DFT results

Q: What does HSE06 ΔSCF on r2SCAN+rVV10 geometries give for an O atom (bonded to O, and to 2 Hf of the surface) of intact adsorbed O3 on pristine monoclinic HfO<sub>2</sub>(001) (adsorption density 0.95 nm⁻²) (remark: not checked against measurements; the surface is metastable, as it has a lower form; at best metastable, as a reacted form is lower; a bond of the surface opens; less sure, as electrons probably drifted into a level that the hole pulls down)?
A: The core-level O 1s binding-energy shift (relative to O bonded to O in gaseous O3) is -4.13 eV.

Task: estimate the PBEsol ΔSCF on r2SCAN geometries result for a substitutional N impurity at the O site next to an interstitial H atom in cubic O<sub>3</sub>Sc<sub>2</sub> (charge 0, atom: O with 4 Sc at 2.06 to 2.19 Å, 2.7 Å from the defect) (remark: such values missed their lab check).
Answer: core-level O 1s binding-energy shift (relative to the perfect crystal) -0.08 eV

Task: estimate the r2SCAN ΔSCF result for an O atom (bonded to 1 Ta at 2.10 Å and 3 Hf at 2.12 to 2.34 Å; 2.6 Å from the defect's centre; 2.0 Å into the amorphous HfO2 from the electrode's outer plane) at an O vacancy (2.0 Å into the amorphous HfO2 from the electrode's outer plane) in a stack of amorphous HfO2 between TaN(001) electrodes with 4.8 more O per nm² (remark: atoms' shifts narrowly missed their lab check; one small model of the interface; the stack has a lower, rebuilt form; includes a wider rearrangement of the stack; atoms move off their sites; the shift's zero is unsure by a few tenths of an eV).
Answer: core-level O 1s binding-energy shift (relative to the mean line 3 to 5.5 Å from the metal in the amorphous HfO2 without the defect) 0.05 eV

Task: estimate the r2SCAN ΔSCF result for an O atom (neighbours Ga at 1.89 Å (which has 4 O), Zn at 1.92 Å (3 O), Zn at 2.15 Å (4 O), Zn at 2.25 Å (5 O)) in amorphous Ga-Zn oxide (Ga:Zn = 1:5) (defect-free, quenched sample 3) (remark: not checked against measurements; a learned potential made the glass).
Answer: core-level O 1s binding-energy shift (relative to its element's mean in the defect-free film) 0.57 eV

Task: estimate the HSE06 ΔSCF on r2SCAN geometries result for an O atom (of a hydroxyl; neighbours In at 2.23 Å (which has 4 O), In at 2.28 Å (6 O), In at 2.40 Å (6 O); H at 0.978 Å; 0.98 Å from the defect) at an O vacancy holding two H (charge +2; as one H on metal and a hydroxyl; the missing O was bonded to 2 In and 1 Ga; nearest metals Ga at 1.8 Å, In at 2.1 Å, In at 2.5 Å, Ga at 2.9 Å and Zn at 3.1 Å) in amorphous phase of In-Ga-Zn-O with 2:3:1 cation stoichiometry (remark: a learned potential made the glass; without the cell's charged background, about 0.2 eV higher per unit of positive charge).
Answer: core-level O 1s binding-energy shift (relative to its element's mean in the defect-free film) 1.44 eV

Task: estimate the LAK ΔSCF on r2SCAN geometries result for an O atom (of a hydroxyl; neighbours Ga at 1.88 Å (which has 5 O), Zn at 2.02 Å (4 O); H at 0.994 Å; 0.99 Å from the defect) at interstitial H (charge +1; as a hydroxyl; nearest metals Zn at 2.2 Å, Ga at 2.3 Å, Zn at 2.4 Å, Zn at 2.6 Å and Ga at 2.6 Å) in amorphous Ga-Zn oxide (Ga:Zn = 1:1) (remark: a learned potential made the glass; without the cell's charged background, about 0.2 eV higher per unit of positive charge).
Answer: core-level O 1s binding-energy shift (relative to its element's mean in the defect-free film) 0.90 eV

Q: What does r2SCAN ΔSCF give for a substitutional Si impurity at the Al site next to a substitutional Y impurity at the Al site in sapphire (Al<sub>2</sub>O<sub>3</sub>) (charge +1, atom: O with 1 Si at 1.86 Å, 2 Al at 1.86 to 1.93 Å and 1 Y at 2.34 Å, 1.9 Å from the defect) (remark: such values missed their lab check)?
A: The core-level O 1s binding-energy shift (relative to the perfect crystal) is 0.46 eV, the initial-state part of the O 1s shift (relative to the perfect crystal) is 0.66 eV and the final-state (screening) part of the O 1s shift (relative to the perfect crystal) is -0.20 eV.

Task: estimate the r2SCAN ΔSCF result for a substitutional Zr impurity at the Ga site next to an interstitial H atom in beta-Ga<sub>2</sub>O<sub>3</sub> (charge 0, on the Ga site with 6 O at 1.94 to 2.07 Å, atom: O with 2 Ga at 1.86 Å and 1 Zr at 2.07 Å, 2.1 Å from the defect) (remark: such values missed their lab check).
Answer: core-level O 1s binding-energy shift (relative to the same site in the perfect crystal) 0.21 eV, core-level O 1s binding-energy shift (relative to the mean over O's sites in the perfect crystal) 0.33 eV, initial-state part of the O 1s shift (relative to the same site in the perfect crystal) 0.31 eV and final-state (screening) part of the O 1s shift (relative to the same site in the perfect crystal) -0.10 eV

Task: estimate the r2SCAN ΔSCF on HSE06+D3(BJ) geometries result for an O atom (bonded to 4 Hf at 2.05 to 2.76 Å; 4.0 Å from the defect's centre; 3.9 Å into the amorphous HfO2 from the other interface) at interstitial H (charge -1; 6.6 Å into the amorphous HfO2 from the interface) in a stack of amorphous HfO2 on monolayer WSe2 (remark: atoms' shifts narrowly missed their lab check; one small model of the interface; includes a wider rearrangement of the stack).
Answer: core-level O 1s binding-energy shift (relative to the same atom without the defect) -0.08 eV

Task: estimate the LAK ΔSCF on r2SCAN geometries result for an O atom (of a hydroxyl; neighbours In at 2.06 Å (which has 6 O), In at 2.12 Å (6 O); H at 0.999 Å; 1.0 Å from the defect) at interstitial H (charge -1; as a hydroxyl; nearest metals Zn at 2.6 Å, In at 2.6 Å, In at 2.9 Å, In at 2.9 Å and In at 3.0 Å) in amorphous phase of In-Ga-Zn-O with 2:1:2 cation stoichiometry (remark: a learned potential made the glass; it may ionize in a larger cell; metals trap two of the electrons, and in HSE06 such forms are almost never as stable as charge +1; without the cell's charged background, about 0.2 eV higher per unit of positive charge).
Answer: core-level O 1s binding-energy shift (relative to its element's mean in the defect-free film) 0.21 eV

Task: estimate the r2SCAN ΔSCF on r2SCAN+rVV10 geometries result for an O atom (bonded to H and O; donating an H bond to O) of intact adsorbed H2O2 on hydroxylated monoclinic ZrO2(-111), with 4.5 bridging OH per nm² (coverage 0.75 per nm²) (remark: not checked against measurements; at best metastable, as a reacted form is lower; a bond of the surface opens; less sure, as electrons probably drifted into a level that the hole pulls down).
Answer: core-level O 1s binding-energy shift (relative to O bonded to H and O in gaseous H2O2) -3.09 eV and final-state (screening) part of the O 1s shift (relative to O bonded to H and O in gaseous H2O2) -2.44 eV

Q: What does HSE06 ΔSCF on r2SCAN geometries give for a substitutional Zr impurity at the Y site next to a missing O atom in cubic O<sub>3</sub>Y<sub>2</sub> in Ia-3, No. 206 (charge +1, on the Y site with 6 O at 2.25 to 2.33 Å, atom: O with 1 Zr at 2.08 Å and 3 Y at 2.33 to 2.39 Å, 2.1 Å from the defect) (remark: such values missed their lab check)?
A: The core-level O 1s binding-energy shift (relative to the perfect crystal) is 0.58 eV.

Task: estimate the HSE06 ΔSCF on r2SCAN geometries result for a Si-on-Hf antisite next to an interstitial H atom in zircon-type HfO<sub>4</sub>Si (charge +1, atom: O with 1 H at 1.00 Å, 1 Si at 1.66 Å and 1 Hf at 2.38 Å, 1.0 Å from the defect) (remark: such values missed their lab check).
Answer: core-level O 1s binding-energy shift (relative to the perfect crystal) 1.73 eV

Task: estimate the HSE06 ΔSCF on r2SCAN geometries result for an O atom (of a hydroxyl; neighbours Ga at 1.88 Å (which has 4 O), In at 2.14 Å (4 O); H at 0.967 Å; 0.97 Å from the defect) at two interstitial H from a split H2 (charge 0; as one H on metal and a hydroxyl; the metals nearest to either H are Zn at 1.9 Å, In at 1.9 Å, Ga at 2.4 Å, In at 2.5 Å and Zn at 3.2 Å) in amorphous InGaZnO4 of low density (4.75 g/cm³) (remark: a learned potential made the glass).
Answer: core-level O 1s binding-energy shift (relative to its element's mean in the defect-free film) 2.87 eV

Q: What does PBEsol ΔSCF on HSE06 geometries give for an O atom (bonded to 2 Si at 1.59 to 1.60 Å with an angle of 120°; 3.8 Å from the defect's centre; 4.0 Å into the amorphous Si2N2O from the interface) at an N vacancy (charge +1; 0.7 Å into the amorphous Si2N2O from the interface) in a stack of Si2N2O on Si(001) (remark: atoms' shifts narrowly missed their lab check; one small model of the interface; atoms move off their sites)?
A: The core-level O 1s binding-energy shift (relative to the same atom without the defect) is 0.38 eV, the initial-state part of the O 1s shift (relative to the same atom without the defect) is 0.36 eV and the final-state (screening) part of the O 1s shift (relative to the same atom without the defect) is 0.02 eV.

Q: What does PBEsol ΔSCF on r2SCAN+rVV10 geometries give for an O atom (bonded to H and C, and to Ga of the surface) of intact adsorbed iPrOH on bare In0.5Ga0.5As(110) (coverage 0.69 per nm²) (remark: not checked against measurements; the alloy is an ordered stand-in)?
A: The core-level O 1s binding-energy shift (relative to O bonded to H and C in gaseous iPrOH) is -0.54 eV.